According to r2SCAN+rVV10 with HSE06 band edges, a film of Cu3TaSe4(110) on Si(100), coincidence cell 3 has a valence band offset of Cu3TaSe4 with respect to Si of -0.790 eV and a conduction band offset of Cu3TaSe4 with respect to Si of 0.489 eV.

According to r2SCAN+rVV10 with HSE06 band edges, Pm-3m K3AuO(110) on Fm-3m SrF2(110) has a valence band offset of K3AuO with respect to SrF2 of 4.36 eV and a conduction band offset of K3AuO with respect to SrF2 of -3.31 eV.

According to r2SCAN+rVV10 with HSE06 band edges, a film of Na2PtO2(011) on AgAlS2(101) has a valence band offset of Na2PtO2 with respect to AgAlS2 of 1.47 eV and a conduction band offset of Na2PtO2 with respect to AgAlS2 of 1.47 eV.

According to r2SCAN+rVV10 with HSE06 band edges, Fm-3m BaO(100) on Fm-3m CaSe(100) has a valence band offset of BaO with respect to CaSe of 0.101 eV and a conduction band offset of BaO with respect to CaSe of 0.482 eV.